According to optB88-vdW, rhombohedral Y3Ge2 in #166 has an energy of formation of -0.6 eV/atom.
According to HSE06, trigonal Cs3ClBr2 in #164 (remark: without LO-TO splitting) has a top optical phonon of 119 cm-1.
At the SevenNet-0+D3(BJ) (machine-learned potential) level, trigonal Ti3SeO5 in #157 (remark: without LO-TO splitting) shows a top optical phonon of 522 cm-1.
According to r2SCAN, rhombohedral CaSb2SnO6 in #146 (remark: doubtful) has a static permittivity of 8.